Calculated properties

Compound, Space group, Case, Theory, Largest atomic spin magnetic moment [μB], Relative energy ΔE (FM start = 0) [meV per Fe atom], observed
FePd3, Pmmn, up-up-down-down spin configuration, WC, 3.282, 95.48, "FePd3 (Cu3Au type, Pm-3m): ordered moment 3.1 μB (for Fe, atomically ordered, neutron diffraction)"